Computed values

| compound | symmetry | system | functional | mean nearest-neighbor separation [Å] | slab thickness d between the centres of the outermost atoms [Å] | smallest interatomic separation [Å] |
|---|---|---|---|---|---|---|
| IrAg2CuAl4 | P3m1 | (11-20) surface, 6.3 Å film | DFT (r2SCAN) | 2.511 | 4.865 | 2.393 |